Q: What does HSE06 give for Sr2CrTaO6 in I4/m (remark: not the ground state)?
A: The net spin moment is 0.30 μB/atom.

Q: What does PBEsol give for NaMoTl2F6 in Fm-3m (+2% biaxial strain in the (111) plane)?
A: The net spin moment is 0.30 μB/atom.